Calculated properties

## gas-phase reaction ZnCl(NHMe) → ZnHCl + HN=CH2
ωB97M-V//PBE0-D3(BJ) results
remark: not checked against measurements
298 K reaction enthalpy: 99.9 kJ mol⁻¹
reaction Gibbs free energy at 298 K and 1 bar: 60 kJ mol⁻¹
reaction Gibbs free energy at 500 K and 1 bar: 33 kJ mol⁻¹
reaction Gibbs free energy at 700 K and 1 bar: 5 kJ mol⁻¹

## amorphous In-Zn mixed oxide with a molar In-to-Zn ratio of 1:1, O atom (of a hydroxyl; neighbours Zn at 1.96 Å (which has 5 O), Zn at 2.05 Å (4 O), In at 2.25 Å (5 O); H at 0.976 Å; 0.98 Å from the defect) at interstitial H (charge +1; as a hydroxyl; nearest metals Zn at 2.3 Å, Zn at 2.5 Å, In at 2.7 Å, Zn at 2.7 Å and In at 2.9 Å)
r2SCAN with half a core hole results
remark: such values missed their lab check; a learned potential made the glass; includes a lasting rearrangement of the glass
defect-induced shift of the same atom's O K-edge onset: 2.20 eV
change in oxygen K-edge X-ray absorption centroid energy from that of the same atom without the defect: 1.44 eV